Simulation summary

Crystal; Symmetry; Functional; Total magnetic moment per atom [μ_B/atom]
α-caustic soda; -; rev-vdW-DF2; 0.00
iron(II) hydroxychloride; R-3; r²SCAN; 0.00
Cs2NiSbAs; Ama2; r²SCAN; 0.00
CsAl3S5; P2_1; GGA-PBE; 0.00
CaB3C; P4/mbm; r²SCAN; 0.00
Cs2PoO3; P-3; r²SCAN; 0.00
LuBiO2Cl2; R3m; r2SCAN+rVV10; 0.00
Tl3CdSbO5; P-1; r2SCAN+rVV10; 0.00
CsFeTiO4; Cm; r2SCAN+U; 0.00
MoHCl2; Cmcm; r2SCAN+U+rVV10; 0.00
Ti5Fe4Al7; P4mm; GGA-PBE; 0.03
Mn3Cu3AsP2; P-62m; r²SCAN; 0.55